Calculated properties

HSE06+D3(BJ) predicts that vanadium(III) bromide (#12) (NM calculation) (remark: doubtful) has a calculated band gap Eg of 0.96 eV. When unstrained TiCo (Pm-3m) is measured, the band gap is 0 eV (a metal, no gap). BEEF-vdW gives TiCo (#221) (+2% biaxial strain parallel to (110), zero out-of-plane strain) a calculated band gap Eg of 0.00 eV.